Simulation summary

r²SCAN run on V3Si5Ge (C2) finished: average distance from Ge to its 10 nearest neighbors = 2.594 angstrom, average distance from Si to its 10 nearest neighbors = 2.580 angstrom